Computed values

TlBa2FeO5 (Cmc21)
functional: r²SCAN+U
ΔE to next VB (same spin): 0.00 eV

CaMnTi8(PO4)12 (R-3)
functional: r²SCAN+U
ΔE to next VB (same spin): 0.00 eV
energy separation between the spin-up and spin-down valence-band maxima: 0.12 eV

Sr2ZrVO6 (P-1)
functional: r²SCAN+U
ΔE to next VB (same spin): 1.22 eV

trigonal RhFeSrO6 (P312, No. 149)
functional: r²SCAN+U
ΔE to next VB (same spin): 0.23 eV

trigonal CoZnSr2O2S2 (P3m1, No. 156)
functional: DFT-r2SCAN
ΔE to next VB (same spin): 0.00 eV

trigonal PuMgKCl6 (P-31c, No. 163)
functional: r²SCAN+rVV10
ΔE to next VB (same spin): 0.00 eV
energy separation between the spin-up and spin-down valence-band maxima: 2.53 eV

2H-chromium disulfide
functional: r²SCAN+rVV10
ΔE to next VB (same spin): 0.00 eV

monoclinic RuCdCl6 (C2/m, No. 12)
functional: r²SCAN+rVV10
ΔE to next VB (same spin): 0.58 eV

monoclinic FeNa3K3Cl8 (C2/m, No. 12)
functional: r²SCAN+U+rVV10
ΔE to next VB (same spin): 1.36 eV
energy separation between the spin-up and spin-down valence-band maxima: 0.77 eV

cubic Fe2Sr3Ge3O12 (Ia-3d, No. 230)
functional: r²SCAN+U
ΔE to next VB (same spin): 0.00 eV

rhombohedral OsLi6RbO6 (R-3m, No. 166)
functional: DFT-r2SCAN
ΔE to next VB (same spin): 0.00 eV

PbGd2Br2 (P-3m1)
functional: r²SCAN+rVV10
ΔE to next VB (same spin): 0.00 eV

orthorhombic Mn2OF3 (Pnma, No. 62)
functional: r²SCAN+U
ΔE to next VB (same spin): 0.30 eV

monoclinic Cu3CoO6H6Cl2 (P2_1, No. 4)
functional: r²SCAN+U
ΔE to next VB (same spin): 0.02 eV

monoclinic USc2K2Se6 (C2/m, No. 12)
functional: r²SCAN+rVV10
ΔE to next VB (same spin): 0.00 eV

monoclinic CePb2RbBr8 (P2/m, No. 10)
functional: r²SCAN+U
ΔE to next VB (same spin): 0.78 eV
energy separation between the spin-up and spin-down valence-band maxima: 0.78 eV

monoclinic Sc2Co2Ca5O12 (C2, No. 5)
functional: r²SCAN+U
ΔE to next VB (same spin): 0.00 eV

monoclinic CrMg3Br8 (C2/m, No. 12)
functional: r²SCAN+U+rVV10
ΔE to next VB (same spin): 1.10 eV

hexagonal AgCeGe (P6_3mc, No. 186)
functional: DFT-r2SCAN
ΔE to next VB (same spin): 0.00 eV

trigonal HfMn2Sr3O9 (P-3m1, No. 164)
functional: r²SCAN+U
ΔE to next VB (same spin): 0.01 eV

monoclinic PuLi2Cs2O4 (C2/m, No. 12)
functional: DFT-r2SCAN
ΔE to next VB (same spin): 0.00 eV

trigonal RhFeI6 (P-31m, No. 162)
functional: r²SCAN+U+rVV10
ΔE to next VB (same spin): 0.00 eV

CaLaFeO4 (C2221)
functional: r²SCAN+U
ΔE to next VB (same spin): 0.23 eV

orthorhombic PaCuRbS3 (Cmcm, No. 63)
functional: r²SCAN+rVV10
ΔE to next VB (same spin): 0.00 eV